DFT results

Within r2SCAN meta-GGA, Cu2HfSn [Fm-3m] is found to have a crystal density of 10.89 g/cc, an energy relative to competing phases of 146 meV per atom, a cohesive energy of 4.43 eV/atom and a Fermi-level density of states of 0.35 per eV per atom.